Within r²SCAN, Sc₂RhAu₆ (#12) is found to have an interband ε2 (0.5 eV) of 67, an interband ε2 (0.75 eV) of 43, an interband ε2 (1 eV) of 31, an interband ε2 (1.25 eV) of 25, an interband ε2 (1.5 eV) of 21 and an interband ε2 (2 eV) of 22.